r2SCAN+rVV10 gives trigonal titanium diboride (TiB₂) (space group P3̄m1) a density of states within about 0.4 eV of the Fermi energy of 0.129 states/eV per atom.